{"formula": "aminated monoclinic HfO₂(001) slab with 3.8 NH₂ and 3.8 OH per nm², both in bridge sites", "case": "surface Hf atom (bonded to 5 O and N, and to F of the adsorbate; 1.3 Å below the adsorbate-free surface's top heavy atom) beside reacted F2 (split into F (on N) and F (on Hf)), coverage 0.95 per nm²", "xc": "PBEsol ΔSCF on r2SCAN+rVV10 geometries", "remark": "its lab check passed, but had no case like this; the surface is metastable, as it has a lower form; its calibration, in a metal, may not carry over; other products may be lower; less sure for a transition metal in a compound", "Hf 4f7/2 core-level binding energy (CLBE, from the surface's pre-adsorption vacuum level, aligned to one measured peak) [eV]": 20.50}